Q: What does HSE06 give for a Se_O center in rhombohedral lead zirconium titanium oxide (Pb2ZrTiO6) in R3m, No. 160 (9b site, 1 Ti and 1 Zr neighbors at an average distance of 2.05 Å) (remark: a lower state may be missing; an unsure finite-size correction; the host's gap is unsure)?
A: The (6+/0) level relative to the valence band maximum is 1.32 eV and the (6+/0) level's depth below the conduction band minimum is 2.60 eV.

Task: estimate the HSE06 result for a Cr_Sn center in rutile SnO2 in P42/mnm, No. 136 (charge -1, spin 3/2, about D2h symmetry, nucleus: Cr with 6 O at 2.02 to 2.03 Å, part of the defect and with the most spin).
Answer: integrated spin magnetization in the atom's Voronoi volume 2.877 electrons, site-projected net spin of s character (PAW sphere) 0.024 electrons, p-orbital spin population in the atom's PAW sphere 0.025 electrons and d-projected spin magnetization within the atom's PAW sphere 2.839 electrons

Q: What does HSE06 ΔSCF on r²SCAN geometries give for an In atom (with a share of the trapped electrons; neighbours O at 2.15, 2.23, 2.29 and 2.31 Å; nearest metal Zn at 2.72 Å; 1.51 Å from the defect) at an O vacancy (charge 0; the missing O was bonded to 2 In and 2 Zn; nearest metals In at 1.5 Å, Zn at 1.8 Å, Zn at 2.2 Å, Ga at 3.0 Å and In at 3.1 Å) in In-Ga-Zn oxide (amorphous, 1:1:4 metal atomic ratio) (remark: not checked against measurements; a learned potential made the glass)?
A: The ΔBE(In 3d) relative to the In mean in the defect-free film is -0.68 eV.

Task: estimate the r²SCAN+rVV10//rev-vdW-DF2 result for the reaction Mo(N(CH3)2)4* → Mo(CH3NCH2)(N(CH3)2)3* + H* on Mo(321) precovered with 10.8 O per nm² (1.67 nm² cell) (remark: the same calculation in rev-vdW-DF2 missed its lab check on clean surfaces' barriers; the layer rearranges into a higher form than its reference, and a lower one may exist).
Answer: Ea from the adsorbed reactant 0.54 eV, apparent activation barrier, referenced to the gas-phase reactant -2.97 eV and difference in gas-referenced transition-state energy between the covered and clean surfaces (covered − clean) 1.30 eV

Task: estimate the HSE06 result for the Sc_Hf–H_i complex in hafnium zirconium oxide (HfZrO4) in Pc, No. 7 (polar orthorhombic, layer-by-layer Hf/Zr ordering on (001), defect charge -1, total spin 1/2, defect point group ≈ C1) (remark: this charge is never the stable one).
Answer: net unpaired spin on all hydrogen atoms combined 0.19 electrons, net unpaired spin on all hafnium atoms combined 0.09 electrons, net unpaired spin on all oxygen atoms combined 0.26 electrons, net unpaired spin on all scandium atoms combined 0.00 electrons and net unpaired spin on all zirconium atoms combined 0.45 electrons

Task: estimate the r²SCAN+rVV10 result for polar orthorhombic (Pca21) Hf0.5Zr0.5O2 with Y on 12.5% of the cation sites and compensating vacancies on 3.12% of the O sites (clamped to the polar phase's (001) plane at 0% biaxial strain, in its own lowest orientation, one quasi-random Hf14Zr14Y4O62 cell) (remark: not checked against measurements).
Answer: smallest pseudocubic lattice constant 5.079 Å, intermediate pseudo-cubic cell parameter 5.127 Å and max(apc, bpc, cpc) 5.255 Å

Task: estimate the r²SCAN on r²SCAN+rVV10 geometries result for an O atom (in C3H8AlO2; bonded to H and Al; accepting an H bond from O) of the adsorbed product of the step O-AlMe(OiPr)* + H2O → O-Al(OH)(OiPr)* + CH4 (earlier: AlMe2(OiPr) monomer binds at O-H and loses Me as CH4) on hydroxylated hexagonal La2O3(0001) surface at a coverage of 10.0 OH nm⁻² (at a coverage of 0.83/nm²) (remark: one of several forms of this termination; the surface is metastable, as it has a lower form; the product may have lower forms).
Answer: ground-state Bader charge of O -1.44 e

Task: estimate the r²SCAN ΔSCF on r²SCAN+rVV10 geometries result for a Si atom (in CH5O3Si; bonded to H, O and C, and to O of the surface) of the adsorbed product of the step O-SiH2Me* + O3 → O-SiHMe(OOOH)* (earlier: SiH3Me binds at O-H and loses H as H2) on α-cristobalite SiO2 (101) with silanol number αOH = 4.9 nm⁻² (single silanols) (at a coverage of 0.61/nm²) (remark: not checked against measurements; the product may have lower forms).
Answer: core-level Si 2p3/2 binding-energy shift (relative to Si bonded to 3 H and C in gaseous SiH3Me) 0.80 eV, initial-state part of the Si 2p3/2 shift (relative to Si bonded to 3 H and C in gaseous SiH3Me) 1.46 eV and final-state (screening) part of the Si 2p3/2 shift (relative to Si bonded to 3 H and C in gaseous SiH3Me) -0.66 eV

Task: estimate the r²SCAN+rVV10 on r²SCAN geometries result for the recoil ejection of Br from the surface of initially adsorbate-free Cu(110) slab with Br added at an areal density of 11.2 nm⁻² (outermost Br atom with 2 Br-Cu bonds to the surface, recoil along the outward surface normal, 0.72 nm² cell, 0 K) (remark: the same calculation in r2SCAN missed its lab check on differences between elements' cohesive energies).
Answer: energy required to fully detach neutral Br without re-optimisation of any atomic positions 3.84 eV

Task: estimate the RPBE on r²SCAN geometries result for Ru-site Ge in amorphous Ru80P20 (mean value over the sites sampled) (remark: not checked against measurements; a learned potential made the glass).
Answer: formation energy of the substitutional atom, bulk Ge and Ru references -0.38 eV

Q: What does ωB97M-V/SMD//B3LYP-D4 give for the second intermediate in the aqueous cleavage of the Ti-O bond of Ti(OH)2F-OTi(OH)3 (a cluster model of TiO2) by H2O2 (keeping its O-O bond) (3 further explicit waters, etchant at 1 mol/L, a path on which the metal first binds the new group; at this point: with the bond whole and a new group other than water on the metal)?
A: The Wiberg bond index of the Ti–O bond to the leaving group is 0.66.

Q: What does r2SCAN give for an In atom (bonded to 5 O at 2.05 to 2.18 Å) in amorphous oxide of In and Ga in the atomic ratio 3:1 (pristine structure from quench run 5) (remark: such values missed their lab check, which had only other elements; a learned potential made the glass; the sign means little, as η is near 1)?
A: The ¹¹⁵In quadrupolar coupling constant C_Q is 114 MHz and the electric-field-gradient (EFG) asymmetry η is 0.99.

Q: What does one-shot HSE06 on r²SCAN+rVV10 orbitals and geometries give for a vacuum-separated ZrO2 (001) slab containing 6 cation layers and constructed from the monoclinic structure (space group P21/c) (1 Sn_Zr in a bare 2×1 cell of 54 Å², dopants in the first cation layer) (remark: the same calculation in r2SCAN+rVV10 missed its lab check)?
A: The segregation energy from the film's middle (negative if favorable) is -0.118 eV per Sn.

Task: estimate the HSE06-D3(BJ) on r²SCAN+rVV10 geometries result for a bilayer of GaSe-type Ga2SSe (S-Ga-Ga-Se from the bottom) on PtSe2 midway between AbC AbbA and AbC BccB stacking (sites labeled bottom to top, uppercase for anions and lowercase for cations, strained to the same lattice parameter) (remark: not checked against measurements; sensitive to the layer spacing, which this method didn't relax).
Answer: energy relative to AbC AbbA stacking 33.29 meV per unit cell

Task: estimate the PBEsol ΔSCF on r²SCAN+rVV10 geometries result for a surface In atom (bonded to 3 P, and to N of the adsorbate; 0.3 Å below the adsorbate-free surface's top heavy atom) beside intact adsorbed SiMe3(NMe2) on clean InP(110) (at a coverage of 0.68/nm²) (remark: its lab check passed, but had no case like this; its calibration, in a metal, may not carry over).
Answer: In 3d5/2 core ionization energy (relative to the vacuum level of the surface with no adsorbate, calibrated using one experimental peak) 449.16 eV

Task: estimate the r²SCAN-D4//ωB97X-D3(BJ) result for the gas-phase ion-pair formation e⁻ + TeMe(SMe) → TeMe⁻ + SMe⁺ (rearranged) + e⁻ (remark: not checked against measurements).
Answer: minimum energy thermochemically required for the reaction at 0 K 8.46 eV

Task: estimate the RPBE ΔSCF on r²SCAN+rVV10 geometries result for a C atom (in C9H9O3Ru; bonded to O and Ru) of the adsorbed product of the step Ru(dmbd)(CO)3 → C9H9O3Ru* + H* (Ru(dmbd)(CO)3 dissociates at a C-H bond of one of the diene's methyls; dmbd = 2,3-dimethylbutadiene) on p(2×2)-O/Pt(111) (0.25 ML, fcc hollow) (at a coverage of 0.94/nm²) (remark: its lab check passed, but had no case like this; the program warned about the relaxation's electronic state; the product may have lower forms).
Answer: C 1s binding energy (referenced to the Fermi level, calibrated to one measured line) 286.15 eV

Q: What does collision-limit rate theory on r²SCAN-D4//ωB97X-D3(BJ) give for gas-phase ligand exchange between TiH2F2 and AlH3 to form TiH3F and AlH2F (remark: not checked against measurements; no saddle was found, and the real rate may be far lower; the pair may be trapped as a complex)?
A: The decadic logarithm of an upper limit on the reaction rate constant in cm³ per molecule per second at 100 °C in the high-pressure limit is -16.4, the decadic logarithm of an upper limit on the reaction rate constant in cm³ per molecule per second at 200 °C in the high-pressure limit is -14.8, the decadic logarithm of an upper limit on the reaction rate constant in cm³ per molecule per second at 300 °C in the high-pressure limit is -13.7 and the decadic logarithm of an upper limit on the reaction rate constant in cm³ per molecule per second at 400 °C in the high-pressure limit is -12.9.

Q: What does optB88-vdW//rev-vdW-DF2 give for the reaction 2 Ni(iPr-dad)2(g) + 3 Al(CH3)3(g) → Ni2Al3(s) + 11 CH3CCH(g) + 8 HCN(g) + 39/2 H2(g) (iPr-dad: 1,4-diisopropyl-1,4-diazabutadiene) (remark: this method missed its lab check, putting depositions too far uphill)?
A: The electronic energy change of the reaction, ΔE is 37.72 eV, the thermodynamic driving force as ΔG of reaction at 200 °C, each gas at 1 bar is 9.54 eV, the thermodynamic driving force as ΔG of reaction at 300 °C, each gas at 1 bar is 4.76 eV and the thermodynamic driving force as ΔG of reaction at 400 °C, each gas at 1 bar is -0.05 eV.

Q: What does r²SCAN on r²SCAN+rVV10 geometries give for a surface F atom (bonded to Hf; 0.5 Å below the adsorbate-free surface's top heavy atom) beside intact adsorbed SiH2(NHtBu)2 on fluorinated monoclinic HfO2(-111), with 18.3 F per nm² (coverage 0.76 per nm²) (remark: the surface is metastable, as it has a lower form; a bond of the surface opens)?
A: The ground-state Bader charge of F is -0.68 e and the QTAIM charge of F in the presence of the core hole, including the hole's charge is 0.04 e.

Q: What does r2SCAN give for a self-supporting film (orientation (110), thickness 2.91 nm) of cubic osmium silicide (OsSi) in Pm-3m, No. 221 (14 atomic layers thick, [001] transport at 300 K, states projected onto atom-centered spheres)?
A: The surface-state fraction GSS/G of the ballistic conductance (states over 75% localised within 5 Å of the surface) is 29 %.

Task: estimate the r²SCAN molecular dynamics result for the recoil ejection of Ni from the surface of bare NiAl(110) (kick along the outward normal to the Ni atom, which has 4 Ni-Ni and 6 Ni-Al bonds to the surface and lies 0.17 Å below the highest atom, 0.92 nm² cell at 0 K, one trajectory after a recoil of 6.227 eV).
Answer: height gained by the nickel atom after 13.19 fs 0.58 Å, height gained by the nickel atom after 24.08 fs 1.03 Å, height gained by the nickel atom after 38.38 fs 1.56 Å, height gained by the nickel atom after 51.74 fs 2.01 Å, height gained by the nickel atom after 71.09 fs 2.54 Å and height gained by the nickel atom after 94.34 fs 3.01 Å

Task: estimate the harmonic transition-state theory on rev-vdW-DF2 result for the HI* + O* → OH* + I* step on the mixed Mo/Si-terminated tetragonal MoSi2 (110) surface (remark: this method missed its lab check on barriers).
Answer: log10 k_fwd (s⁻¹ per site, unit coverages) at 200 °C 12.7, log10 k_fwd (s⁻¹ per site, unit coverages) at 300 °C 12.6, log10 k_fwd (s⁻¹ per site, unit coverages) at 400 °C 12.5 and log₁₀(k_−1/s⁻¹), reverse step, per site with θ = 1 for each reacting adsorbate, T = 300 °C 7.3

Q: What does ωB97X-D3(BJ) give for gaseous Ti(OMe)4(OMe2)⁻ (doublet, anion of: (dimethyl ether)tetramethoxotitanium)?
A: The maximum spin population on one MeO ligand (Hirshfeld) is 0.04 and the Hirshfeld spin population on the dimethyl ether ligand is 0.02.